When Cl occupying the oxygen site in amorphous 2:3:1 In-Ga-Zn oxide (charge -1, as a chloride ion, with two electrons trapped near it, with Cl bonded to Ga at 2.35 Å, Zn at 2.39 Å, In at 2.56 Å) is calculated with r2SCAN (remark: a learned potential made the glass; in a larger cell the conduction band may take its electrons), the highest harmonic LVM wavenumber of the defect in a rigid host is 326 cm⁻¹ and the Bader charge of that Cl is -0.66 e.

When F_i defect in amorphous In-Ga-Zn oxide, cation ratio In:Ga:Zn = 3:1:1 (charge state -1, fluoride ion, F–In bond lengths 2.23 and 2.24 Å) is calculated with r2SCAN (remark: a learned potential made the glass), the highest harmonic LVM wavenumber of the defect in a rigid host is 314 cm⁻¹ and the Bader charge of that F is -0.80 e.

We ran r2SCAN on F occupying the oxygen site in amorphous 2:1:3 In-Ga-Zn oxide (charge -1, as a fluoride ion, with two electrons trapped near it, with F bonded to Zn at 2.10 Å, Zn at 2.11 Å, In at 2.42 Å) (remark: a learned potential made the glass; in a larger cell the conduction band may take its electrons) and found that its highest harmonic LVM wavenumber of the defect in a rigid host is 279 cm⁻¹ and its Bader charge of that F is -0.82 e.

We ran r2SCAN on chlorine interstitial (Cl_i) in amorphous In-Ga oxide with In:Ga = 1:1 (charge -1, as a chloride ion, with Cl bonded to In at 2.59 Å, In at 2.85 Å, In at 2.97 Å) (remark: a learned potential made the glass) and found that its highest harmonic LVM wavenumber of the defect in a rigid host is 252 cm⁻¹ and its Bader charge of that Cl is -0.69 e.

When Cl_i defect in amorphous In-Ga-Zn oxide, cation ratio In:Ga:Zn = 2:1:2 (charge -1, as a chloride ion, with Cl bonded to Zn at 2.42 Å, In at 2.62 Å, In at 2.72 Å, Zn at 2.84 Å) is calculated with r2SCAN (remark: a learned potential made the glass), the highest harmonic LVM wavenumber of the defect in a rigid host is 242 cm⁻¹ and the Bader charge of that Cl is -0.66 e.

We ran r2SCAN on N on O's site in amorphous InGaZnO4 of low density (5.53 g/cm³) (charge -1, as a nitride ion, with N bonded to Ga at 1.88 Å, Ga at 1.88 Å, Zn at 1.97 Å, In at 2.22 Å) (remark: a learned potential made the glass) and found that its highest harmonic LVM wavenumber of the defect in a rigid host is 707 cm⁻¹ and its Bader charge of that N is -1.58 e.

When interstitial O in non-crystalline Ga2O3 (charge -2, as an oxide ion, with O bonded to Ga at 1.81 Å, Ga at 1.89 Å, Ga at 2.03 Å) is calculated with r2SCAN (remark: a learned potential made the glass), the highest harmonic LVM wavenumber of the defect in a rigid host is 757 cm⁻¹ and the Bader charge of that O is -1.33 e.

When N occupying the oxygen site in amorphous 3:1:2 In-Ga-Zn oxide (charge -1, as a nitride ion, with N bonded to Zn at 1.94 Å, Zn at 1.96 Å, In at 2.08 Å, In at 2.38 Å) is calculated with r2SCAN (remark: a learned potential made the glass), the highest harmonic LVM wavenumber of the defect in a rigid host is 622 cm⁻¹ and the Bader charge of that N is -1.51 e.

When F_i defect in amorphous In-Ga-Zn oxide, cation ratio In:Ga:Zn = 5:1:3 (charge -1, as a fluoride ion, with F bonded to In at 2.23 Å, In at 2.23 Å, Zn at 2.38 Å) is calculated with r2SCAN (remark: a learned potential made the glass), the highest harmonic LVM wavenumber of the defect in a rigid host is 380 cm⁻¹ and the Bader charge of that F is -0.82 e.

We ran r2SCAN on substitutional F on the O site in amorphous Ga-Zn-O (Ga:Zn = 2:1) (charge state +1, fluoride ion, F–Ga bond lengths 1.90 and 2.10 Å) (remark: a learned potential made the glass) and found that its highest harmonic LVM wavenumber of the defect in a rigid host is 463 cm⁻¹ and its Bader charge of that F is -0.80 e.

We ran r2SCAN on one added water molecule (whole or as two hydroxyls) in amorphous In-Zn oxide (In:Zn = 1:3) (charge 0, as two hydroxyls, with O bonded to Zn at 2.00 Å, Zn at 2.02 Å, Zn at 2.04 Å, and O bonded to In at 2.16 Å, Zn at 2.21 Å, Zn at 2.26 Å) (remark: a learned potential made the glass) and found that its highest harmonic LVM wavenumber of the defect in a rigid host is 3703 cm⁻¹ and its mean Bader charge on those oxygen atoms is -1.27 e.

We ran r2SCAN on F occupying the oxygen site in amorphous 3:2:1 In-Ga-Zn oxide (charge +1, as a fluoride ion, with F bonded to Ga at 1.93 Å, Zn at 2.11 Å, In at 2.33 Å) (remark: a learned potential made the glass) and found that its highest harmonic LVM wavenumber of the defect in a rigid host is 414 cm⁻¹ and its Bader charge of that F is -0.80 e.

When N on O's site in amorphous In-Ga-Zn oxide (In:Ga:Zn = 1:4:1) (charge -1, as a nitride ion, with N bonded to Ga at 1.83 Å, Zn at 1.92 Å, In at 2.06 Å) is calculated with r2SCAN (remark: a learned potential made the glass), the highest harmonic LVM wavenumber of the defect in a rigid host is 742 cm⁻¹ and the Bader charge of that N is -1.52 e.

When F on O's site in amorphous Ga-Zn oxide (Ga:Zn = 1:1) (charge -1, as a fluoride ion, with two electrons trapped near it, with F bonded to Ga at 1.88 Å, Ga at 2.01 Å) is calculated with r2SCAN (remark: a learned potential made the glass; the ion has left its site, so it's more like an interstitial near a neutral vacancy), the highest harmonic LVM wavenumber of the defect in a rigid host is 481 cm⁻¹ and the Bader charge of that F is -0.80 e.

When interstitial F in amorphous Ga-Zn oxide (Ga:Zn = 1:5) (charge -1, as a fluoride ion, with F bonded to Zn at 2.00 Å, Zn at 2.14 Å, Zn at 2.37 Å) is calculated with r2SCAN (remark: a learned potential made the glass), the highest harmonic LVM wavenumber of the defect in a rigid host is 377 cm⁻¹ and the Bader charge of that F is -0.81 e.

When Cl on O's site in amorphous In-Ga-Zn oxide (In:Ga:Zn = 4:2:3) (charge -1, as a chloride ion, with two electrons trapped near it, with Cl bonded to Zn at 2.40 Å, In at 2.48 Å, In at 2.73 Å, In at 2.86 Å) is calculated with r2SCAN (remark: a learned potential made the glass; in a larger cell the conduction band may take its electrons), the highest harmonic LVM wavenumber of the defect in a rigid host is 310 cm⁻¹ and the Bader charge of that Cl is -0.66 e.

When interstitial F in amorphous In-Ga-Zn oxide (In:Ga:Zn = 1:3:6) (charge -1, as a fluoride ion, with F bonded to Zn at 2.00 Å, Zn at 2.14 Å, Zn at 2.30 Å) is calculated with r2SCAN (remark: a learned potential made the glass), the highest harmonic LVM wavenumber of the defect in a rigid host is 365 cm⁻¹ and the Bader charge of that F is -0.80 e.

We ran r2SCAN on F occupying the oxygen site in amorphous 1:1:2 In-Ga-Zn oxide (charge +1, as a fluoride ion, with F bonded to Zn at 2.07 Å, In at 2.19 Å, Zn at 2.29 Å) (remark: a learned potential made the glass) and found that its highest harmonic LVM wavenumber of the defect in a rigid host is 319 cm⁻¹ and its Bader charge of that F is -0.79 e.

We ran r2SCAN on oxygen interstitial (O_i) in amorphous In-Ga oxide with In:Ga = 1:5 (charge -2, as an oxide ion, with O bonded to Ga at 1.87 Å, Ga at 1.91 Å, Ga at 1.96 Å) (remark: a learned potential made the glass) and found that its highest harmonic LVM wavenumber of the defect in a rigid host is 654 cm⁻¹ and its Bader charge of that O is -1.33 e.

When F_i defect in amorphous In-Ga-Zn oxide, cation ratio In:Ga:Zn = 1:2:1 (charge: -1, species: fluoride, F neighbors: Ga 2.10 Å, In 2.23 Å, In 2.26 Å) is calculated with r2SCAN (remark: a learned potential made the glass), the highest harmonic LVM wavenumber of the defect in a rigid host is 406 cm⁻¹ and the Bader charge of that F is -0.81 e.

When substitutional N on the O site in amorphous In-Ga-O (In:Ga = 3:1) (charge -1, as a nitride ion, with N bonded to Ga at 1.86 Å, Ga at 2.01 Å, Ga at 2.06 Å, In at 2.08 Å) is calculated with r2SCAN (remark: a learned potential made the glass), the highest harmonic LVM wavenumber of the defect in a rigid host is 721 cm⁻¹ and the Bader charge of that N is -1.55 e.

We ran r2SCAN on F_i defect in amorphous In-Ga-Zn oxide, cation ratio In:Ga:Zn = 2:2:1 (charge: -1, species: fluoride, F neighbors: Zn 2.05 Å, In 2.25 Å, In 2.30 Å) (remark: a learned potential made the glass) and found that its highest harmonic LVM wavenumber of the defect in a rigid host is 329 cm⁻¹ and its Bader charge of that F is -0.80 e.

We ran r2SCAN on fluorine interstitial (F_i) in amorphous In-Zn oxide with In:Zn = 1:1 (charge -1, as a fluoride ion, with F bonded to Zn at 2.04 Å, In at 2.10 Å, Zn at 2.11 Å) (remark: a learned potential made the glass) and found that its highest harmonic LVM wavenumber of the defect in a rigid host is 443 cm⁻¹ and its Bader charge of that F is -0.80 e.

When F occupying the oxygen site in amorphous 2:1:1 In-Ga-Zn oxide (charge: +1, species: fluoride, F neighbors: Ga 2.02 Å, In 2.16 Å, In 2.34 Å) is calculated with r2SCAN (remark: a learned potential made the glass), the highest harmonic LVM wavenumber of the defect in a rigid host is 379 cm⁻¹ and the Bader charge of that F is -0.79 e.